r²SCAN gives Sn2Ag3Ge3P6 [#217] a mean onsite force constant of the silver atoms of 54 N/m, a mean onsite force constant of the tin atoms of 119 N/m, a mean onsite force constant of the germanium atoms of 208 N/m and a mean onsite force constant of the phosphorus atoms of 168 N/m.

r²SCAN predicts that stannite-type copper cobalt tin sulfide has a mean onsite force constant of the copper atoms of 68 N/m, a mean onsite force constant of the cobalt atoms of 133 N/m, a mean onsite force constant of the tin atoms of 195 N/m and a mean onsite force constant of the sulfur atoms of 149 N/m.

r²SCAN+U gives chromium(II) oxide (CrO) [#66] a mean onsite force constant of the chromium atoms of 230 N/m and a mean onsite force constant of the oxygen atoms of 225 N/m.

r²SCAN+rVV10 gives 1T-SnSe2 [P-3m1] a mean onsite force constant of the tin atoms of 145 N/m and a mean onsite force constant of the selenium atoms of 105 N/m.

r²SCAN+rVV10 predicts that CuDy2RbSe4 [#63] has a mean onsite force constant of the rubidium atoms of 46 N/m, a mean onsite force constant of the dysprosium atoms of 114 N/m, a mean onsite force constant of the copper atoms of 62 N/m and a mean onsite force constant of the selenium atoms of 106 N/m.

r²SCAN predicts that calcium thioaluminate (CaAl2S4) [#66] has a mean onsite force constant of the calcium atoms of 48 N/m, a mean onsite force constant of the aluminum atoms of 214 N/m and a mean onsite force constant of the sulfur atoms of 148 N/m.

r²SCAN predicts that TlLuC2O6 [#15] has a mean onsite force constant of the thallium atoms of 36 N/m, a mean onsite force constant of the lutetium atoms of 246 N/m, a mean onsite force constant of the carbon atoms of 885 N/m and a mean onsite force constant of the oxygen atoms of 391 N/m.

r²SCAN predicts that AlScCa2S5 [#36] has a mean onsite force constant of the calcium atoms of 64 N/m, a mean onsite force constant of the scandium atoms of 144 N/m, a mean onsite force constant of the aluminum atoms of 212 N/m and a mean onsite force constant of the sulfur atoms of 121 N/m.

r²SCAN predicts that Hg1201 (Ba2CuHgO4) [#123] has a mean onsite force constant of the barium atoms of 108 N/m, a mean onsite force constant of the copper atoms of 218 N/m, a mean onsite force constant of the mercury atoms of 241 N/m and a mean onsite force constant of the oxygen atoms of 133 N/m.

r²SCAN predicts that NbNaSe2 [#194] has a mean onsite force constant of the sodium atoms of 42 N/m, a mean onsite force constant of the niobium atoms of 260 N/m and a mean onsite force constant of the selenium atoms of 156 N/m.

r²SCAN predicts that AlBiBa2O6 [#225] has a mean onsite force constant of the barium atoms of 129 N/m, a mean onsite force constant of the bismuth atoms of 460 N/m, a mean onsite force constant of the aluminum atoms of 175 N/m and a mean onsite force constant of the oxygen atoms of 144 N/m.

r²SCAN gives Ga3PdSr [#63] a mean onsite force constant of the strontium atoms of 77 N/m, a mean onsite force constant of the palladium atoms of 104 N/m and a mean onsite force constant of the gallium atoms of 90 N/m.